First-principles data

wurtzite BeTe (-1.2% equibiaxial strain in (0001)) was studied in PBE, where its ε(0) equals 8.4.
ordered Sc₀.₈Al₀.₁In₀.₁N (R3̄m, #166) (at 9 GPa) was studied in PBEsol, where its theoretical lowest direct bandgap equals 1.044 eV.
Within PBE, ordered Ba₀.₅Sr₀.₅CrO₃ (Fm3̄m, #225) (+1% equibiaxial strain in (001)) is found to have a theoretical bandgap of 0.00 eV.
Sc2InN3 (P-3m1) (+2% uniaxial strain along [0001]) was studied in r2SCAN, where its atomic volume equals 11.9 Å³ per atom.